First-principles data

[r²SCAN] tetragonal ScSi2 (I41/amd): formation energy = -0.5 eV/atom